DFT-HSE06 run on 4H-Ag in P63/mmc finished: lowest Γ-point phonon frequency excluding acoustic modes (imaginary reported as negative) = 44.34 cm^-1